Calculated properties

At the r2SCAN meta-GGA level, Nb₅Pd (space group Cmmm, No. 65) shows a volume of 17 Å³/atom.